Simulation summary

CdTe (F-43m) (in biaxial tension in (100), equal strains in the plane, free along its normal) was studied in RPBE, where its in-plane Cauchy stress (σ1 + σ2)/2 under 0.8% biaxial strain equals 0.28 GPa, its in-plane Cauchy stress (σ1 + σ2)/2 under 2% biaxial strain equals 0.69 GPa, its in-plane Cauchy stress (σ1 + σ2)/2 under 4% biaxial strain equals 1.30 GPa, its in-plane Cauchy stress (σ1 + σ2)/2 under 6% biaxial strain equals 1.86 GPa, its in-plane Cauchy stress (σ1 + σ2)/2 under 8% biaxial strain equals 2.38 GPa and its in-plane Cauchy stress (σ1 + σ2)/2 under 10% biaxial strain equals 2.85 GPa. LiTaO3 (lithium metatantalate) (R3c) (LiNbO3-type phase, biaxial tension in (11-20), εxx = εyy, σzz = 0, z normal to the plane) was studied in RPBE (remark: past the first instability in r2SCAN), where its in-plane Cauchy stress (σ1 + σ2)/2 under 8% biaxial strain equals 9.75 GPa. Within r2SCAN, CoAl (cobalt monoaluminide) (Pm-3m) (under equibiaxial tensile strain in the (100) plane, relaxed along the normal) (remark: run without spin, though a magnetic state lies lower at the highest stress; past the first instability in r2SCAN) is found to have an in-plane Cauchy stress (σ1 + σ2)/2 under 6% biaxial strain of 19.2 GPa, an in-plane Cauchy stress (σ1 + σ2)/2 under 8% biaxial strain of 23.7 GPa, an in-plane Cauchy stress (σ1 + σ2)/2 under 10% biaxial strain of 27.4 GPa, an in-plane Cauchy stress (σ1 + σ2)/2 under 12% biaxial strain of 30.4 GPa, an in-plane Cauchy stress (σ1 + σ2)/2 under 14% biaxial strain of 32.7 GPa and an in-plane Cauchy stress (σ1 + σ2)/2 under 16% biaxial strain of 34.5 GPa.